- Co$_{4}$PdPt in Cm, FM spin arrangement: HSE06 density of states within about 0.4 eV of the Fermi level 0.334 states/eV per atom, spin polarisation near the Fermi level -31.09 %, largest spin moment on one atom 2.277 μB
- Ag2Cu3 in I4/mmm: EAM (force field) elastic constant C44 57.89 GPa, Poisson's ratio (Hill average) 0.387, longitudinal speed of sound in a polycrystal 4.058 km/s, transverse speed of sound in a polycrystal 1.742 km/s, elastic Debye temperature 241.0 K
- W$_{4}$Mo$_{3}$ in I4/mmm: PET-MAD-S 1.6 (machine-learned potential) elastic constant C44 107.9 GPa, Poisson's ratio (Hill average) 0.281, longitudinal speed of sound in a polycrystal 4.875 km/s, transverse speed of sound in a polycrystal 2.690 km/s, elastic Debye temperature 354.9 K
- Hf$_{2}$TiTe$_{6}$ in C2/m: r2SCAN+D3(BJ) density of states within about 0.2 eV of the Fermi level 0.276 states/eV per atom
- BaPbHgO2I2 in Cm: LDA hole mass (harmonic mean over directions) 1.240 m_e
- Cs$_{4}$Au$_{2}$BiP in Amm2: r2SCAN computed smallest direct gap 1.320 eV
- Sc$_{2}$AuAl$_{3}$ in P3m1: PET-MAD-S 1.6 (machine-learned potential) lowest optical phonon at the zone centre (negative if imaginary) 96.74 cm⁻¹
- FeAu$_{5}$ in C2/m: r2SCAN net magnetic moment 0.5 μB per atom